Compound  System  Functional  Remark  Screening function at r = 0.35 Å  Screening function at r = 0.4 Å  Screening function at r = 0.45 Å  Screening function at r = 0.5 Å  Screening function at r = 0.6 Å  Screening function at r = 0.7 Å
pair of neutral Ga and Tl atoms in vacuum  lowest-energy state found, ratio of the interatomic potential to the unscreened nuclear repulsion  scalar-relativistic r2SCAN  not checked against measurements  0.0843  0.0662  0.0527  0.0419  0.0265  0.0174